FeBa2O4 in I4/mmm, #139 was studied in r2SCAN+U (remark: the magnetic order is undecided), where its net magnetic moment μ equals 0.57 μB/atom.
Within r2SCAN+rVV10, averaged at 300 K, Sn2NaO2F5 in C2/m, #12 is found to have an average effective mass of holes of 10.96 m_e.
Within our DFT code (PBE-D4), potassium bound at the aluminum site in silica of chabazite topology with 3 Ge is found to have a N2 binding energy (BE) of 28.5 kJ/mol, a CO2 binding energy (BE) of 52.6 kJ/mol and a maximum free sphere diameter D_f of 2.3 Å.
the PdCs2I2Cl4(110) surface in I4/mmm, #139 was studied in r2SCAN+rVV10, where its surface energy per unit area equals 0.28 J/m2.
Pt3Rh/Rh(111) at 250 °C and 10000 Pa was studied in our DFT code (PBE) (remark: counted from water less hydrogen), where its ΔE_O equals 1.51 eV.
NaYO2 in C2/c was studied in DFT (r2SCAN), where its static dielectric constant for point-charge screening equals 14.6.
TbBS3 in Pna21, #33 was studied in DFT (r2SCAN), where its formation energy per atom equals -1.44 eV/atom.
MoBi2O6 in Fmm2, #42 was studied in r2SCAN+U, where its formation energy per atom equals -1.70 eV/atom.
Within r2SCAN+rVV10, half-Heusler RhTiSb is found to have a cell volume per atom of 18.8 Å³ per atom.
Within VASP (r2SCAN), +0.33%-strained Si with Al doping of 1 × 10¹⁵ cm⁻³ is found to have a dopant ionization energy of 41.0 meV, a r.m.s. radius of 2.64 nm and a carrier freezeout temperature (T_fo) of 77.1 K.
Within the study of a defect (r2SCAN, against HSE06's band edges, with one trapped carrier's self-interaction removed), Sc_Si in AlSi38BC38N2 in Pm, #6 is found to have a defect formation energy at mid-gap under the most favorable growth conditions of 2.47 eV, a photon energy at the acceptor emission maximum of 2.19 eV and a defect capture barrier E_b (classical) of 2.59 eV.
Within r2SCAN+U, scaled to measurement, Sc2MgO4 in Fd-3m, #227 is found to have a r²SCAN+U emission energy E_em of Mn²⁺ of 2.58 eV.
Zr2P3Te in P4mm, #99 was studied in DFT (r2SCAN), where its calculated E_gap equals 0.00 eV.
the ZrAu2Cl6(001) surface in C2/m, #12 was studied in r2SCAN+rVV10, where its surface energy per unit area equals 0.10 J/m2.
Cu2GaAl2 in P-3m1 was studied in DFT (r2SCAN), where its bulk modulus B equals 111 GPa.
the Ti2CsSe3S(0001) surface in R-3m, #166 (another cut) was studied in DFT (PBE), where its surface energy per unit area equals 0.42 J/m2.